Simulation summary

V_O near the Al2SiO5/GaN(0001) interface (interface 2: N-polar GaN (000-1) vs. amorphous Al2SiO5, site 1.5 Å inside the Al2SiO5, bonded to 2 Al + 1 Si) was studied in hybrid DFT (HSE06) (remark: one site in one model; one charge is only metastable; the defect moves or rebonds away from this site; its rebonding leaves an atom further out short of a bond; a lower structure may be missing; this method missed its lab check), where its defect level (+2/0) above EV of a-Al2SiO5 equals 4.21 eV and its EC − Et (+2/0, a-Al2SiO5) equals 1.51 eV.